First-principles data

| compound | space group | method | result |
|---|---|---|---|
| Ga3AuTi2 | Imm2 | DFT (r2SCAN) | mean atomic volume 15.9 A^3/atom |
| Tl2PbNpS4 | P2/m | r2SCAN+rVV10 shifted to the HSE06 gap | index of refraction at 589 nm for light polarized 33° from the c-axis 3.07; b-axis refractive index at 589 nm 3.16; n (λ = 589 nm, E at 15° to a) 3.21 |
| CrBeNaSe3 | Cmcm | DFT (r2SCAN) | density-of-states mass of conduction electrons 3.7 m0; Nc at 300 K 1.8e+20 per cm³; splitting between the lowest CB and the next like-spin CB 0.42 eV; mh* 0.64 m0; DOS effective mass m*_DOS (holes) 2.5 m0; effective density of states in the valence band at 300 K 9.8e+19 per cm³ |
| NpSc2MnO8 | Cmmm | DFT (r2SCAN) | ΔE_hull 60 meV/atom; cohesive energy of the solid 6.27 eV per atom; mass per unit volume 5.99 g/cm^3; ΔHf (incl. SOC) -3.095 eV per atom |
| KAg2BiCl6 | R3 | hybrid DFT (HSE06) | calculated Eg^dir 4.01 eV; calculated fundamental gap including spin–orbit effects 2.99 eV; calculated direct gap Eg,dir with spin-orbit coupling included 3.03 eV |
| Ga2La5Te | I4/mcm | DFT (r2SCAN) | lanthanum 5d density of states at the Fermi energy per eV per lanthanum atom 1.08; lanthanum 4f density of states at the Fermi energy per eV per lanthanum atom 0.11; gallium 4s density of states at the Fermi energy per eV per gallium atom 0.020; gallium 4p density of states at the Fermi energy per eV per gallium atom 0.28; tellurium 5s density of states at the Fermi energy per eV per tellurium atom 0.012; tellurium 5p density of states at the Fermi energy per eV per tellurium atom 0.078 |
| HfPd6Au5 | Cmmm | DFT (r2SCAN) | mean net atomic charge of Hf from Bader analysis 1.93 e; mean net atomic charge of Pd from Bader analysis -0.13 e; mean net atomic charge of Au from Bader analysis -0.23 e |
| Ta4Ni2N | Fd-3m | DFT (r2SCAN) | ΔHf -0.68 eV per atom |